crystal & symmetry & system & method & remark & work function [eV] \\
\hline
NaOsO3 & Pnma & (100) surface, 10.7 Å film & DFT-PBEsol & - & 5.12 \\
HfN$_{2}$Sc & P4/mmm, #123 & (110) slab, film 6.7 angstroms in thickness & DFT-HSE06 & - & 1.79 \\
CuGeTi & P6$_{3}$mc, #186 & (11$\bar{2}$0) slab, film 8.1 angstroms in thickness & r2SCAN+SOC & - & 4.52 \\
Co$_{4}$Ni$_{8}$Pt & C2/m, #12 & (001) slab, film 10.2 angstroms in thickness & DFT-PBEsol & - & 4.26 \\
La$_{3}$NiRh$_{2}$Sn$_{3}$ & P$\bar{6}$2m, #189 & (10$\bar{1}$0) slab, film 19.4 angstroms in thickness & DFT (LDA) & - & 2.93 \\
TaWC2 & P-6m2 & (11-20) surface, 5.9 Å film & HSEsol & - & 4.43 \\
Sc2In3 & P4/m & (100) surface, 10.6 Å film & DFT-HSE06 & - & 3.83 \\
CGe$_{4}$ & R$\bar{3}$m, #166 & (11$\bar{2}$0) slab, film 3.7 angstroms in thickness & DFT-HSE06 & - & 4.87 \\
BiHfMg & P4/nmm, #129 & (100) slab, film 4.3 angstroms in thickness & DFT-PBEsol & - & 3.93 \\
CrS$_{5}$SeTa$_{2}$ & Cm, #8 & two-dimensional (2D) nanosheet, 1 ML & HISS & doubtful & 5.89 \\
Sc4HfN4 & R-3m & (10-11) surface, 5.5 Å film & DFT-HSE06 & - & 3.59 \\
IrLa$_{2}$Pd & Fm$\bar{3}$m, #225 & (110) slab, film 10.1 angstroms in thickness & r2SCAN+SOC & - & 2.67 \\
Rh3Sn & Pm-3m & (111) surface, 11.3 Å film & DFT-HSE06 & - & 4.72 \\
Ti2Rh & I4/mmm & (110) surface, 10.7 Å film & HISS & - & 4.32 \\
Cu$_{5}$Sb & - & (010)-oriented slab, thickness t ≈ 8 Å & HISS & - & 4.44 \\
B$_{2}$La$_{3}$N$_{4}$ & - & (100)-oriented slab, thickness ≈ 7 Å, Ce substituted for the outermost La & DFT-r2SCAN & doubtful & 2.82 \\
PdZrSb2 & - & (100) film, about 8 Å thick (on the ordered crystal's own axes) & rVV10 & - & 4.49 \\
Ta4SnC2P & P-6m2 & (11-20) surface, 8.1 Å film & DFT-PBEsol & - & 4.22 \\
Sc$_{8}$Y & I4/mmm, #139 & (110) slab, film 20.7 angstroms in thickness & DFT-HSE06 & - & 2.76 \\
MgAu2AgAl2 & P-3m1 & (11-20) surface, 9.0 Å film & N12 & - & 4.31 \\
FeRhTi$_{4}$ & P4/mmm, #123 & (110) slab, film 4.2 angstroms in thickness & HSE12+SOC & - & 4.09 \\
PTe$_{2}$Ti$_{2}$ & R$\bar{3}$m, #166 & two-dimensional (2D) nanosheet, number of layers: 2 & rev-vdW-DF2 & - & 5.15 \\
CaIn$_{4}$Zn & Cmcm, #63 & (110) slab, film 13.0 angstroms in thickness & SOGGA & - & 3.58 \\
As$_{2}$MnNiSr & I$\bar{4}$m2, #119 & (100) slab, film 8.0 angstroms in thickness & DFT-r2SCAN & doubtful & 3.73 \\
AuBa$_{2}$Cu & R3m, #160 & (11$\bar{2}$0) slab, film 9.1 angstroms in thickness & DFT-r2SCAN & - & 2.51 \\
Cr$_{6}$Ti$_{7}$ & R$\bar{3}$m, #166 & (10$\bar{1}$1) slab, film 4.1 angstroms in thickness & DFT (LDA) & - & 3.36 \\
PdPtSb$_{2}$ & P$\bar{3}$m1, #164 & (10$\bar{1}$0) slab, film 14.3 angstroms in thickness & DFT (LDA) & - & 4.80 \\
CaGa$_{4}$ & I4/mmm, #139 & (100) slab, film 13.0 angstroms in thickness & DFT-HSE06 & - & 3.89 \\
Ga$_{2}$Ni$_{4}$SrY$_{2}$ & C2/m, #12 & (010) slab, film 6.1 angstroms in thickness & DFT-HSE06 & - & 3.15 \\
CaIn2Ir4Ge4 & I-42m & (100) surface, 10.3 Å film & DFT-HSE06 & doubtful: this k-mesh is coarse for a metal & 4.51 \\
Ga$_{3}$PdSc$_{4}$ & P4/mmm, #123 & (110) slab, film 9.4 angstroms in thickness & DFT-PBEsol & - & 3.81 \\
Al & - & (0001) film, about 14 Å thick, with Ti for the outermost Al & DFT-r2SCAN & doubtful & 4.32 \\